First-principles data

| compound | case | theory | remark | per-cell infrared absorption intensity for light polarized normal to the surface [km/mol] |
|---|---|---|---|---|
| hydroxylated (101) face of α-cristobalite SiO₂ with 4.9 OH nm⁻² present as single silanols | band of the C-H stretch of CH bonded to two C and Ir (4 modes per cell) at the reacting site after the step O-H* + Ir(MeCp)(chd) → O-Ir(chd)* + MeCpH (chd = 1,3-cyclohexadiene), cell covering 1.6 square nanometres | GGA-PBEsol | not checked against measurements; the product may have lower forms | 4.4 |